Simulation summary

When a C atom (in CH3O3S; bonded to 3 H and S) of the adsorbed product of the step OH* + MeSO3H → O3SMe* + H2O on (-111)-oriented monoclinic HfO2 after surface hydroxylation (2.3 × 10¹⁴ terminal and 2.3 × 10¹⁴ bridging OH groups/cm²) (at a coverage of 0.76/nm²) is calculated with r2SCAN ΔSCF on r2SCAN+rVV10 geometries (remark: its lab check passed, but had no case like this; the product may have lower forms), the C 1s binding energy (referenced to the vacuum level of the adsorbate-free surface, calibrated to one measured line) is 291.29 eV.
We ran r2SCAN-D4//PBE0-D3(BJ) on the gas-phase reaction Cr(guan)3 → Cr(guan)2 + guan (guan: N,N'-diisopropyl-2-dimethylamidoguanidinato) (remark: not checked against measurements) and found that its reaction enthalpy for bond cleavage at 298 K is 258.1 kJ/mol.